{"formula": "Zr8Sn3SiGe4", "sg": "Cm, #8", "xc": "PET-OMat-S (machine-learned potential)", "ΔEf [eV atom⁻¹]": -0.65}
{"formula": "rock-salt SnSe", "sg": "Fm-3m", "measured": "SnSe (SOL-B): formation enthalpy -22.6 kcal/mol (298 K)", "xc": "revTPSS", "ΔEf [eV atom⁻¹]": -0.49}